Be2SeS (space group I-42d) / r2SCAN meta-GGA / shear modulus 63 GPa / Young's modulus 153 GPa
cesium rubidium potassium antimonide (CsRbKSb) (space group F-43m), (100) facet / r²SCAN+rVV10 / surface energy 0.39 J/m2
HfSn3O8 (space group Immm) / r2SCAN meta-GGA / net magnetic moment 0.00 μB/atom
Y6Al2N (space group Fm-3m) / linear response in r²SCAN / electron-phonon coupling λ 0.69
NaSc(SeO3)2 (space group P-3) / r²SCAN+rVV10 / bulk modulus 29 GPa
magnesium zinc antimonide (MgZnSb4) (space group F222) / r²SCAN+rVV10 / volume 28.9 Å³/atom
Mg2CdAs2 (space group Ibca), (110) surface / r2SCAN meta-GGA / surface energy 0.65 J/m2
CuTaMoO6 (space group P21) / HSE06, on the structure from r²SCAN / electronic permittivity in HSE06 6.61